Simulation summary

crystal, case, method, remark, result
"InGaZnO₄ (amorphous, quench rate = 270 K/ps)", "Zn atom (neighbours O at 1.94, 2.07 and 2.08 Å; nearest metal In at 2.82 Å; 1.66 Å from the defect) with the most spin in its sphere at an O vacancy holding one H (charge 0; as H on metal; the missing O was bonded to 1 In, 1 Ga and 1 Zn; nearest metals Zn at 1.7 Å, In at 2.1 Å, Ga at 2.5 Å, Zn at 3.2 Å and Zn at 3.5 Å)", LAK on r²SCAN geometries, a learned potential made the glass; this form is never the stable one in HSE06, s-orbital spin population in the atom's PAW sphere 0.093 electrons; p-projected spin density integrated over the atomic PAW sphere 0.065 electrons; d-projected spin population within the atomic PAW sphere -0.002 electrons
a-In-Zn-O (cation ratio In:Zn = 1:2), "O atom (neighbours Zn at 1.90 Å (which has 4 O), Zn at 2.06 Å (4 O), In at 2.23 Å (6 O), Zn at 2.26 Å (4 O); H at 2.28 Å; 2.28 Å from the defect) with the most spin in its sphere at interstitial H (charge 0; as H on metal; nearest metals Zn at 1.7 Å, Zn at 1.8 Å, In at 2.8 Å, Zn at 2.9 Å and Zn at 3.3 Å)", HSE06 on r²SCAN geometries, a learned potential made the glass; the structure isn't a minimum in HSE06; this form is never the stable one in HSE06, s-orbital spin population in the atom's PAW sphere 0.009 electrons; p-projected spin density integrated over the atomic PAW sphere 0.282 electrons
amorphous In-Ga-Zn oxide (In:Ga:Zn = 1:2:1), "O atom (neighbours Ga at 1.84 Å (which has 3 O), Zn at 1.91 Å (4 O), Zn at 1.92 Å (4 O); 3.19 Å from the defect) at an O vacancy (charge +1; the missing O was bonded to 1 In and 2 Ga; nearest metals Ga at 1.7 Å, In at 2.7 Å, Ga at 2.9 Å, Ga at 3.0 Å and Zn at 3.1 Å)", r2SCAN meta-GGA, a learned potential made the glass; this form is never the stable one in HSE06, s-orbital spin population in the atom's PAW sphere 0.005 electrons; p-projected spin density integrated over the atomic PAW sphere 0.048 electrons
amorphous Ga-Zn oxide (Ga:Zn = 2:1), "O atom (neighbours Ga at 1.84 Å (which has 4 O), Ga at 1.89 Å (3 O), Ga at 2.06 Å (5 O); 2.91 Å from the defect) at an O vacancy (charge +1; the missing O was bonded to 2 Ga and 1 Zn; nearest metals Zn at 1.6 Å, Ga at 1.7 Å, Ga at 2.7 Å, Ga at 3.2 Å and Ga at 3.5 Å)", r2SCAN meta-GGA, a learned potential made the glass; this form is never the stable one in HSE06, s-orbital spin population in the atom's PAW sphere 0.004 electrons; p-projected spin density integrated over the atomic PAW sphere 0.089 electrons
a-InGaZnO (In:Ga:Zn = 1:3:6), "Ga atom (neighbours O at 1.85, 1.87, 1.99 and 2.30 Å; nearest metal Ga at 2.61 Å; 4.3 Å from the defect) at an O vacancy holding one H (charge 0; as H on metal; the missing O was bonded to 1 Ga and 3 Zn; nearest metals Zn at 1.5 Å, Ga at 2.1 Å, Zn at 2.6 Å, Zn at 3.1 Å and Ga at 3.2 Å)", LAK on r²SCAN geometries, a learned potential made the glass; this form is never the stable one in HSE06, s-orbital spin population in the atom's PAW sphere 0.066 electrons; p-projected spin density integrated over the atomic PAW sphere 0.073 electrons; d-projected spin population within the atomic PAW sphere 0.011 electrons
a-InGaZnO (In:Ga:Zn = 1:3:2), "Zn atom (neighbours O at 1.88, 1.91 and 2.20 Å; nearest metal Ga at 2.74 Å; 4.56 Å from the defect) at an O vacancy holding one H (charge 0; as H on metal; the missing O was bonded to 3 Ga; nearest metals Ga at 1.9 Å, Ga at 1.9 Å, Ga at 2.5 Å, Ga at 3.3 Å and Ga at 3.3 Å)", r2SCAN meta-GGA, a learned potential made the glass; this form is never the stable one in HSE06, s-orbital spin population in the atom's PAW sphere 0.038 electrons; p-projected spin density integrated over the atomic PAW sphere 0.043 electrons; d-projected spin population within the atomic PAW sphere 0.017 electrons
glassy Ga₂O₃, "Ga atom (neighbours O at 1.84, 1.84, 1.86 and 1.90 Å; nearest metal Ga at 3.16 Å; 4.13 Å from the defect) at an O vacancy (charge +1; the missing O was bonded to 4 Ga; nearest metals Ga at 1.7 Å, Ga at 2.1 Å, Ga at 2.2 Å, Ga at 2.3 Å and Ga at 3.3 Å)", HSE06 on r²SCAN geometries, a learned potential made the glass; this form is never the stable one in HSE06, s-orbital spin population in the atom's PAW sphere 0.005 electrons; p-projected spin density integrated over the atomic PAW sphere 0.005 electrons; d-projected spin population within the atomic PAW sphere 0.001 electrons
amorphous Ga-Zn oxide (Ga:Zn = 1:5), "Zn atom (neighbours O at 1.93, 1.95, 1.96 and 2.02 Å; nearest metal Ga at 2.93 Å; 2.79 Å from the defect) at an O vacancy (charge +1; the missing O was bonded to 1 Ga and 2 Zn; nearest metals Ga at 1.8 Å, Zn at 2.0 Å, Zn at 2.7 Å, Zn at 2.8 Å and Zn at 2.8 Å)", HSE06 on r²SCAN geometries, a learned potential made the glass; this form is never the stable one in HSE06, s-orbital spin population in the atom's PAW sphere -0.002 electrons; p-projected spin density integrated over the atomic PAW sphere -0.002 electrons; d-projected spin population within the atomic PAW sphere 0.002 electrons
a-Ga-Zn-O (cation ratio Ga:Zn = 5:1), "Zn atom (neighbours O at 1.89, 1.92 and 1.97 Å; nearest metal Ga at 2.91 Å; 2.0 Å from the defect) at an O vacancy holding one H (charge 0; as H on metal; the missing O was bonded to 2 Ga and 1 Zn; nearest metals Ga at 1.8 Å, Zn at 2.0 Å, Ga at 2.2 Å, Ga at 2.6 Å and Ga at 2.8 Å)", r2SCAN meta-GGA, a learned potential made the glass; this form is never the stable one in HSE06, s-orbital spin population in the atom's PAW sphere 0.031 electrons; p-projected spin density integrated over the atomic PAW sphere 0.035 electrons; d-projected spin population within the atomic PAW sphere 0.009 electrons
a-InGaZnO (In:Ga:Zn = 3:2:1), "In atom (neighbours O at 2.04, 2.09, 2.20, 2.21 and 2.27 Å; nearest metal Ga at 3.01 Å; 4.7 Å from the defect) at interstitial H (charge 0; as H on metal; nearest metals Zn at 1.7 Å, Ga at 2.5 Å, In at 2.8 Å, Ga at 2.9 Å and In at 2.9 Å)", LAK on r²SCAN geometries, a learned potential made the glass; this form is never the stable one in HSE06, s-orbital spin population in the atom's PAW sphere 0.001 electrons; p-projected spin density integrated over the atomic PAW sphere 0.002 electrons; d-projected spin population within the atomic PAW sphere 0.001 electrons
a-InGaZnO (In:Ga:Zn = 1:1:2), "O atom (neighbours Ga at 1.88 Å (which has 4 O), Zn at 2.00 Å (4 O), In at 2.10 Å (4 O), Zn at 2.21 Å (5 O); 3.78 Å from the defect) at an O vacancy (charge +1; the missing O was bonded to 2 In and 2 Zn; nearest metals In at 2.0 Å, Zn at 2.0 Å, In at 2.5 Å, Zn at 2.6 Å and Zn at 3.5 Å)", HSE06 on r²SCAN geometries, a learned potential made the glass; this form is never the stable one in HSE06, s-orbital spin population in the atom's PAW sphere 0.004 electrons; p-projected spin density integrated over the atomic PAW sphere 0.041 electrons
a-In-Ga-O (cation ratio In:Ga = 1:2), "O atom (neighbours Ga at 1.84 Å (which has 3 O), Ga at 1.88 Å (4 O), Ga at 2.01 Å (5 O); 3.0 Å from the defect) at an O vacancy (charge +1; the missing O was bonded to 3 Ga; nearest metals Ga at 2.0 Å, Ga at 2.1 Å, Ga at 2.4 Å, Ga at 2.8 Å and Ga at 3.3 Å)", r2SCAN meta-GGA, a learned potential made the glass; this form is never the stable one in HSE06, s-orbital spin population in the atom's PAW sphere 0.005 electrons; p-projected spin density integrated over the atomic PAW sphere 0.039 electrons
a-InGaZnO (In:Ga:Zn = 3:1:1), "Ga atom (neighbours O at 1.83, 1.83 and 1.92 Å; nearest metal In at 3.05 Å; 1.63 Å from the defect) with the most spin in its sphere at an O vacancy (charge +1; the missing O was bonded to 2 In, 1 Ga and 1 Zn; nearest metals Ga at 1.6 Å, In at 2.2 Å, In at 2.3 Å, Zn at 2.6 Å and Ga at 3.2 Å)", HSE06 on r²SCAN geometries, a learned potential made the glass; the structure isn't a minimum in HSE06; it may ionize in a larger cell; this form is never the stable one in HSE06, s-orbital spin population in the atom's PAW sphere 0.115 electrons; p-projected spin density integrated over the atomic PAW sphere 0.101 electrons; d-projected spin population within the atomic PAW sphere 0.005 electrons
a-InGaZnO (In:Ga:Zn = 5:1:3), "Zn atom (neighbours O at 1.94, 2.01 and 2.14 Å; nearest metal Ga at 2.87 Å; 2.02 Å from the defect) with the most spin in its sphere at an O vacancy (charge +1; the missing O was bonded to 2 In and 2 Zn; nearest metals Zn at 2.0 Å, Zn at 2.0 Å, In at 2.5 Å, In at 2.7 Å and Zn at 2.8 Å)", LAK on r²SCAN geometries, a learned potential made the glass; it may ionize in a larger cell; this form is never the stable one in HSE06, s-orbital spin population in the atom's PAW sphere 0.085 electrons; p-projected spin density integrated over the atomic PAW sphere 0.054 electrons; d-projected spin population within the atomic PAW sphere -0.003 electrons